{"compound": "wurtzite AlN", "space_group": "P63mc", "system": "Hf migration by the vacancy mechanism, path: the lowest for long-range travel, on Al's site, paired with a vacancy of Al, charge -2", "method": "DFT (PBEsol)", "remark": "not checked against measurements", "diffusion barrier [eV]": 2.78}
{"compound": "hexagonal gallium nitride", "system": "migration of the tungsten interstitial, path: the lowest for long-range travel within one plane, charge +2", "method": "HSE06 hybrid DFT", "remark": "not checked against measurements", "diffusion barrier [eV]": 1.08}
{"compound": "MoSi2 (molybdenum disilicide)", "space_group": "I4/mmm", "system": "nickel diffusion by exchange with a vacancy, substitutional on the Mo site, paired with V_Mo", "method": "RPBE on r2SCAN geometries", "remark": "not checked against measurements; an upper bound; activation energies built on it missed their lab check", "migration barrier within the (001) plane [eV]": 5.69, "Em (3D), upper bound [eV]": 5.92, "peak energy of the highest impurity–vacancy exchange step, measured from the most strongly bound impurity–vacancy pair [eV]": 2.69}
{"compound": "Nb4N3", "space_group": "I4/mmm", "system": "migration of the aluminum interstitial", "method": "PBEsol on r2SCAN geometries", "remark": "not checked against measurements", "migration barrier within the (001) plane [eV]": 3.21, "Em (3D), upper bound [eV]": 4.53, "formation energy of the highest transition state for Al migration, referenced to bulk Al [eV]": 7.98}
{"compound": "sinoite (disilicon dinitride oxide)", "system": "migration of the indium interstitial, path: the lowest for long-range travel along one line, charge +1", "method": "DFT (PBEsol)", "remark": "not checked against measurements", "diffusion barrier [eV]": 0.77, "volume of migration, defined as +∂Em/∂p [Å3]": 2.0, "strain derivative of the migration barrier for biaxial strain in the (001) plane (tensile positive) [meV/%]": -47, "strain sensitivity of the diffusion (migration) barrier, ∂Em/∂ε, uniaxial stress along [100], tension positive [meV/%]": 11}
{"compound": "W2N (ditungsten nitride)", "space_group": "I41/amd", "system": "titanium diffusion by exchange with a vacancy, substitutional on the W site, paired with V_W", "method": "optB86b-vdW on r2SCAN geometries", "remark": "not checked against measurements; may be off by 1 eV or more, as the host rearranges round the W vacancy; the host's order may not be its lowest; activation energies built on it missed their lab check", "Em (3D) [eV]": 6.39, "peak energy of the highest impurity–vacancy exchange step, measured from the most strongly bound impurity–vacancy pair [eV]": 6.39}
{"compound": "cubic zinc sulfide", "system": "migration of the hydrogen interstitial, path: the lowest for long-range travel, charge -1", "method": "r2SCAN meta-GGA", "remark": "not checked against measurements", "diffusion barrier [eV]": 1.09, "volume of migration, defined as +∂Em/∂p [Å3]": 0.1, "rate of change of the diffusion barrier with equibiaxial tensile strain in the (001) plane, lowest value over orientations [meV/%]": -80, "rate of change of the diffusion barrier with equibiaxial tensile strain in the (001) plane, highest value over orientations [meV/%]": 40, "(∂Em/∂ε)_min over orientations, uniaxial stress along [110], tension positive [meV/%]": -112, "(∂Em/∂ε)_max over orientations, uniaxial stress along [110], tension positive [meV/%]": 30}
{"compound": "Ti2N (dititanium nitride)", "space_group": "P42/mnm", "system": "tin diffusion by exchange with a vacancy, substitutional on the Ti site, paired with V_Ti", "method": "r2SCAN meta-GGA", "remark": "not checked against measurements; activation energies built on it missed their lab check", "activation energy for migration in the [001] direction [eV]": 2.58, "Em (3D), upper bound [eV]": 3.06, "peak energy of the highest impurity–vacancy exchange step, measured from the most strongly bound impurity–vacancy pair [eV]": 2.56}
{"compound": "Ta2AlC", "space_group": "P63/mmc", "system": "cobalt diffusion by exchange with a vacancy, substitutional on the Al site, paired with V_Al", "method": "PBEsol on r2SCAN geometries", "remark": "not checked against measurements; a lower path may be missing; activation energies built on it missed their lab check", "migration barrier within the (001) plane [eV]": 0.71, "peak energy of the highest impurity–vacancy exchange step, measured from the most strongly bound impurity–vacancy pair [eV]": 0.71}
{"compound": "Al3Ti", "space_group": "I4/mmm", "system": "Ti on Al's site paired with one Al vacancy, D022 structure", "method": "RPBE", "remark": "the same calculation in r2SCAN missed its lab check on diffusion in compounds; its lowest form is Ti vacancy plus 2 × Ti on Al's site; uses lower magnetic states in which it wasn't relaxed", "activation energy for migration within the ab plane [eV]": 1.37, "sum of defect formation energy and basal-plane migration barrier, stoichiometric crystal at 300 °C [eV]": 4.33, "transition-state energy for basal-plane migration, referenced to the unreconstructed defect [eV]": 1.12, "migration energy Em (∥ c) [eV]": 1.79, "c-axis diffusion activation energy Q, E_f + Em, stoichiometric composition at 300 °C [eV]": 4.76, "diffusion barrier along [001] with the lowest metastable state along the pathway as the energy zero [eV]": 1.55}
{"compound": "body-centered cubic tungsten", "system": "migration of the Ru_W–V_W pair, path: the lowest for long-range travel", "method": "RPBE", "diffusion barrier [eV]": 1.62}
{"compound": "Ta2N (ditantalum nitride)", "space_group": "P-31m", "system": "migration of the tungsten interstitial", "method": "HSE06 on r2SCAN geometries", "remark": "not checked against measurements; a lower, disordered structure isn't counted; a hybrid on so coarse a k-mesh is unreliable in a metal", "migration barrier within the (001) plane [eV]": 1.14}
{"compound": "Zr2Si (dizirconium silicide)", "space_group": "I4/mcm", "system": "V_ZrV_Si", "method": "RPBE", "remark": "the same calculation in r2SCAN missed its lab check on diffusion in compounds; its lowest form is 2 × Si vacancy plus Si on Zr's site", "migration energy Em (∥ c) [eV]": 0.87, "c-axis diffusion activation energy Q, E_f + Em, stoichiometric composition at 300 °C [eV]": 6.15}
{"compound": "diffusion of the Al vacancy along the Σ5 (310)[001] symmetric tilt grain boundary in θ-CuAl2", "method": "DFT (PBEsol)", "remark": "not checked against measurements", "energy barrier to migration along [001] [eV]": 0.33, "energy barrier to migration along [1-30] [eV]": 1.47, "excess migration barrier over bulk for the easiest direction [eV]": -0.19, "migration barrier in the easiest direction minus the bulk's, plus the segregation energy [eV]": -1.06}
{"compound": "ScSi (scandium monosilicide)", "space_group": "Cmcm", "system": "complex of one Sc atom on an Si site and one Si vacancy", "method": "r2SCAN meta-GGA", "remark": "this method missed its lab check on diffusion in compounds; uses lower magnetic states in which it wasn't relaxed", "energy barrier for migration in the a direction, Em [eV]": 3.31, "sum of defect formation energy and migration barrier along a, stoichiometric crystal at 300 °C [eV]": 8.32, "Em along b [eV]": 3.78, "Qb (formation plus migration), stoichiometric composition at 300 °C [eV]": 8.79, "migration energy Em (∥ c) [eV]": 1.95, "c-axis diffusion activation energy Q, E_f + Em, stoichiometric composition at 300 °C [eV]": 6.97}
{"compound": "diffusion of the N self-interstitial along the (11-22) twin boundary in WC-type TaN", "method": "r2SCAN meta-GGA", "remark": "not checked against measurements", "energy barrier to migration along [1-100] [eV]": 1.81, "energy barrier to migration along [11-2-3] [eV]": 0.38, "excess migration barrier over bulk for the easiest direction [eV]": -2.32, "migration barrier in the easiest direction minus the bulk's, plus the segregation energy [eV]": -7.61}
{"compound": "RuSi", "space_group": "Pm-3m", "system": "interstitial Ru", "method": "DFT (PBEsol)", "remark": "the same calculation in r2SCAN missed its lab check on diffusion in compounds; a lower path may exist", "diffusion barrier [eV]": 0.66, "diffusion activation energy Q, E_f + Em, stoichiometric composition at 300 °C [eV]": 8.77}
{"compound": "the Al vacancy on Ca-terminated I4/mmm Al4Ca(001)", "system": "ideal cut, lowest-energy termination", "method": "DFT (PBEsol)", "remark": "the same calculation in r2SCAN missed its lab check on pure metals' adatoms; this ideal face wouldn't be stable in equilibrium", "Em [eV]": 2.19, "Q (E_f + Em) for the stoichiometric crystal at 300 °C [eV]": 3.26}
{"compound": "diffusion of the Al vacancy along the Σ5 (310)[001] symmetric tilt grain boundary in CsCl-type NiAl", "method": "DFT (PBEsol)", "remark": "not checked against measurements", "energy barrier to migration along [001] [eV]": 1.15, "energy barrier to migration along [1-30] [eV]": 2.64, "excess migration barrier over bulk for the easiest direction [eV]": -0.76, "migration barrier in the easiest direction minus the bulk's, plus the segregation energy [eV]": -1.55}
{"compound": "C54 titanium disilicide", "system": "migration of the Sn_Ti–V_Ti pair, path: the lowest for long-range travel along one line", "method": "r2SCAN meta-GGA", "remark": "not checked against measurements", "diffusion barrier [eV]": 4.08}
{"compound": "the Si vacancy on Si-terminated fluorite NiSi2(311)", "system": "ideal cut, lowest-energy termination", "method": "r2SCAN meta-GGA", "remark": "this method missed its lab check on pure metals' adatoms; a lower form of the defect may exist; this ideal face wouldn't be stable in equilibrium", "migration energy barrier in the [0-11] direction [eV]": 0.89, "diffusion barrier Em perpendicular to [0-11] [eV]": 1.19}
{"compound": "diffusion of the Si vacancy along the (101) twin boundary in MnP-type NiSi", "method": "DFT (PBEsol)", "remark": "not checked against measurements", "energy barrier to migration along [010] [eV]": 0.82, "energy barrier to migration along [-101] [eV]": 0.84, "excess migration barrier over bulk for the easiest direction [eV]": -0.14, "migration barrier in the easiest direction minus the bulk's, plus the segregation energy [eV]": -0.02}
{"compound": "Cu vacancy on the Al/Cu-terminated (001) surface of C2/m CuAl", "system": "ideally cut slab, termination of lowest surface energy, bulk cell with β = 125°", "method": "r2SCAN meta-GGA", "remark": "this method missed its lab check on pure metals' adatoms", "migration energy barrier in the [0-10] direction [eV]": 0.73, "diffusion activation energy parallel to [0-10], including the defect formation energy, for the stoichiometric crystal at 300 °C [eV]": 0.94}
{"compound": "TiN (titanium nitride)", "space_group": "Fm-3m", "system": "migration of the zinc interstitial", "method": "RPBE on r2SCAN geometries", "remark": "not checked against measurements", "Em (3D) [eV]": 1.18, "formation energy of the highest transition state for Zn migration, referenced to bulk Zn [eV]": 10.12}
{"compound": "Nb2N (diniobium nitride)", "space_group": "P-31m", "system": "migration of the silver interstitial", "method": "HSE06 on r2SCAN geometries", "remark": "not checked against measurements; a hybrid on so coarse a k-mesh is unreliable in a metal", "migration barrier within the (001) plane [eV]": 1.69}
{"compound": "α-alumina", "system": "migration of the Y_Al–V_Al pair, path: the lowest for long-range travel, charge -3", "method": "HSE06 hybrid DFT", "remark": "not checked against measurements", "diffusion barrier [eV]": 2.41}
{"compound": "TaC (tantalum carbide)", "space_group": "Fm-3m", "system": "manganese diffusion by exchange with a vacancy, substitutional on the C site, paired with V_C", "method": "optB86b-vdW on r2SCAN geometries", "remark": "not checked against measurements; activation energies built on it missed their lab check", "Em (3D) [eV]": 2.08, "peak energy of the highest impurity–vacancy exchange step, measured from the most strongly bound impurity–vacancy pair [eV]": 1.09}
{"compound": "Mo (molybdenum)", "space_group": "Im-3m", "system": "hafnium diffusion by exchange with a vacancy, substitutional on the Mo site, paired with V_Mo", "method": "r2SCAN meta-GGA", "remark": "not checked against measurements", "Em (3D) [eV]": 1.42, "peak energy of the highest impurity–vacancy exchange step, measured from the most strongly bound impurity–vacancy pair [eV]": 0.96, "solute–vacancy binding energy (positive = attractive) [eV]": 0.09}
{"compound": "Ta4N5", "space_group": "I4/m", "system": "migration of the silver interstitial", "method": "optB86b-vdW on r2SCAN geometries", "remark": "not checked against measurements; a lower path may be missing", "activation energy for migration in the [001] direction [eV]": 4.21, "Em (3D), upper bound [eV]": 4.67, "formation energy of the highest transition state for Ag migration, referenced to bulk Ag [eV]": 8.54}
{"compound": "VN (vanadium nitride)", "space_group": "P-6m2", "system": "cobalt diffusion by exchange with a vacancy, substitutional on the N site, paired with V_N", "method": "RPBE on r2SCAN geometries", "remark": "not checked against measurements; an upper bound; a lower path may be missing; activation energies built on it missed their lab check", "migration barrier within the (001) plane [eV]": 3.24, "peak energy of the highest impurity–vacancy exchange step, measured from the most strongly bound impurity–vacancy pair [eV]": 1.52}
{"compound": "Li adatom on Li-terminated L12 Al3Li(100)", "system": "topmost atoms moved to the most favorable positions found, as-cut periodicity retained", "method": "RPBE", "remark": "the same calculation in r2SCAN missed its lab check on pure metals' adatoms; this form of the face wouldn't be stable in equilibrium", "Em [eV]": 0.18, "Q (E_f + Em) for the stoichiometric crystal at 300 °C [eV]": 0.43}
{"compound": "Re (rhenium)", "space_group": "P63/mmc", "system": "titanium diffusion by exchange with a vacancy, substitutional on the Re site, paired with V_Re", "method": "optB86b-vdW on r2SCAN geometries", "remark": "not checked against measurements", "Em (3D) [eV]": 1.62, "peak energy of the highest impurity–vacancy exchange step, measured from the most strongly bound impurity–vacancy pair [eV]": 0.30, "solute–vacancy binding energy (positive = attractive) [eV]": 0.19}